Calculated properties

1. the reaction Co(CO)3(NO)* → Co(CO)2(NO)* + CO* on Co/Si-terminated CoSi(100) precovered with 3.4 CO per nm², 1.17 nm² cell: harmonic transition-state theory on RPBE//rev-vdW-DF2 (remark: an adsorbed state may be short-lived; it may split as it lands; no saddle, as the path falls straight to the products; may be too fast, as any rise to the separated fragments isn't counted; further bonds break past the saddle) log10 of the forward rate constant in s⁻¹ (200 °C) 9.0, log10 of the forward rate constant in s⁻¹ (300 °C) 9.6, log10 of the forward rate constant in s⁻¹ (400 °C) 10.1